Computed values

HSE03 predicts that TaMoRhCu$_5$ (No. 8) (superlattice with 2/2 periodicity) has a theoretical band gap of 0.00 eV.
HSE06 hybrid DFT gives Pd2CuNiIn4Bi2 (P3m1) (2 + 2 superlattice) a D(E) averaged from about 0.4 eV below to about 0.4 eV above E$_F$ of 0.361 states/eV per atom.
PBEsol+U gives ErPdAsP (No. 129) (remark: doubtful: the run may have ended in a false, metastable or unconverged electronic or spin state) a D(E) averaged from about 0.4 eV below to about 0.4 eV above E$_F$ of 1.096 states/eV per atom, a spin polarisation in the vicinity of the Fermi level of -45.26 % and a maximum atom-resolved spin moment of 2.264 μ_B.
PET-OMat-S (machine-learned potential) gives ZrTiMn$_2$Co$_2$ (No. 44) (superlattice with 1/1 periodicity) a Debye temperature derived from elastic moduli of 373.7 K.
MGGAC predicts that Sc$_2$B (No. 227) has a D(E) averaged from about 0.4 eV below to about 0.4 eV above E$_F$ of 0.887 states/eV per atom.
PET-OMAD-S (machine-learned potential) gives Ta$_6$GaPt (No. 200) a G$_{VRH}$ of 84.56 GPa, a VRH Young's modulus of 222.2 GPa, an elastic modulus C$_{11}$ of 374.0 GPa, an elastic modulus C$_{12}$ of 111.3 GPa, an elastic modulus C$_{44}$ of 62.49 GPa and a maximum phonon frequency at Γ (simulation cell) of 237.8 1/cm.
r2SCAN+rVV10 gives Y$_2$H$_2$ClI$_3$ (No. 156) a m$_e$* of 0.96 m0.
MACE-MPA-0 (machine-learned potential) predicts that GdLuO3 (P3m1) (1 + 1 superlattice) has a bulk modulus of 152 GPa.
r2SCAN meta-GGA gives Zr8NiPtAl2 (P422) a volumetric mass density of 7.106 g/cm3, a ⟨d$_{NN}$⟩ of 2.756 angstrom, a unit-cell parameter a of 6.736 angstrom, a length of lattice vector c of 5.344 angstrom and a mean Al–neighbor distance (10 nearest neighbors) of 2.872 angstrom.
r2SCAN meta-GGA gives Mg4Ta2Pd3Pt3 (Pmma) (2 + 2 superlattice) a volumetric mass density of 12.00 g/cm3, a ⟨d$_{NN}$⟩ of 2.740 angstrom, a mean Pt–neighbor distance (12 nearest neighbors) of 2.819 angstrom and a mean Pd–neighbor distance (12 nearest neighbors) of 2.822 angstrom.
r2SCAN meta-GGA predicts that BaCaZrPbO$_6$ (No. 12) (superlattice with 2/2 periodicity) has a volume of 14.4 Å³/atom.
rVV10 predicts that HfVSe$_4$ (No. 164) has a magnetic moment of 0.18 μB per atom.
MACE-MPA-0 (machine-learned potential) gives Ca$_2$SiGeO$_6$ (No. 166) (superlattice with 2/2 periodicity) a volume of 10.1 Å³/atom.
DFT-LDA gives Al2SbAs (P-6m2) (1 + 1 superlattice) (remark: doubtful: it includes the strain energy of another functional's geometry) an E$_{form}$ of -0.12 eV atom⁻¹.
DFT-LDA gives Zr$_8$Rh$_2$FeNi (No. 89) (superlattice with 1/1 periodicity) a D(E) averaged from about 0.4 eV below to about 0.4 eV above E$_F$ of 1.264 states/eV per atom.
mBEEF gives ZrPt$_2$Ga (No. 194) (remark: doubtful: it includes the strain energy of another functional's geometry) an E$_{form}$ of -1.18 eV atom⁻¹.